Simulation summary

When MnMoS4 (P2/m) is calculated with TM (remark: doubtful: it includes the strain energy of another functional's geometry), the E_mix (ref. MnS2 and MoS2, both R-3m) is 105.0 meV/atom.